PBEsol+DMFT predicts that potassium iron ruthenium oxide (K₂FeRuO₆) in R3m, rhombohedral (-0.5% [0001] uniaxial strain) has a calculated band gap of 0.00 eV.